Computed values

crystal, symmetry, system, method, P–Be nearest-neighbour bond length for charge 0 [Å], off-center displacement of P (charge state 0) [Å], P–Be nearest-neighbour bond length for charge -1 [Å], off-center displacement of P (charge state -1) [Å]
wurtzite BeO, P6_3mc, oxygen-site phosphorus (P_O), r²SCAN, 1.93, 0.07, 1.89, 0.01